Simulation summary

## fluorite-type silica
BKS (force field) results
total-energy difference E − E_P43212: 749.7 meV atom⁻¹